Computed values

When the gas-phase reaction GeCl4(NCMe) → GeCl4 + MeCN (NCMe: acetonitrile) is calculated with ωB97M(2)//PBE0-D3(BJ) (remark: not checked against measurements; a ligand is only loosely held), the bond dissociation enthalpy at 298 K is 7.1 kJ/mol.
We ran r2SCAN-D4//PBE0-D3(BJ) on the gas-phase reaction MnCp(CO)2(OH2) → MnCp(CO)2 + H2O (remark: this method missed its lab check; a ground state's spin is unsure) and found that its bond dissociation enthalpy at 298 K is 70.4 kJ/mol.
We ran PBE0-D3(BJ) on the gas-phase reaction PtCl3 → PtCl2 + Cl (remark: not checked against measurements; spin-orbit coupling is treated only roughly) and found that its bond dissociation enthalpy at 298 K is 189.5 kJ/mol and its reaction entropy at 298 K and 1 bar is 98 J/(mol K).
We ran r2SCAN-D4//PBE0-D3(BJ) on the gas-phase reaction Bi(SiMe3)3 → Bi(SiMe3)2 + SiMe3 (remark: not checked against measurements) and found that its bond dissociation enthalpy at 298 K is 216.8 kJ/mol.